Simulation summary

With r2SCAN+U, we obtain for monoclinic Fe15O16 (No. 12) a mean Bader atomic volume of iron of 9.2 Å³ and a mean Bader atomic volume of oxygen of 11.9 Å³.